First-principles data

Compound, System, Theory, Remark, "Core-level Br 3d5/2 binding energy (from the Fermi level, calibrated to one measured line) [eV]"
0.25 ML O(fcc)/Ir(111)-(2×2), "Br atom (bonded to Ir of the surface; one of 2 alike) of reacted Br2 (split into 2 × Br (on Ir)), adsorbate coverage of 0.98 per nm²", RPBE ΔSCF on r2SCAN+rVV10 geometries, other products may be lower, 67.50
distorted form of the adsorbate-free c-TaN(100) surface, "Br atom (bonded to Ta of the surface) of reacted HBr (split into Br (on Ta) and H (on Ta)), adsorbate coverage of 0.65 per nm²", PBEsol ΔSCF on r2SCAN+rVV10 geometries, "its lab check passed, but had no case like this; the thin slab distorts; the surface is metastable, as it has a lower form; the slab is probably too thin, so it may be 0.4 eV off; other products may be lower", 68.76
clean (111) surface of copper, "Br atom (bonded to Zr, and to Cu of the surface; one of 2 alike) of intact adsorbed ZrBr4, adsorbate coverage of 1.14 per nm²", RPBE ΔSCF on r2SCAN+rVV10 geometries, "its lab check passed, but had no case like this", 68.99
bare RuAl(110) surface, "Br atom (bonded to 2 Ru and Al of the surface; one of 2 alike) of reacted SiBr4 (split into BrSi (on Ru), 2 × Br (on Al and Ru) and Br (on Ru)), adsorbate coverage of 1.00 per nm²", RPBE ΔSCF on r2SCAN+rVV10 geometries, "its lab check passed, but had no case like this; other products may be lower", 69.13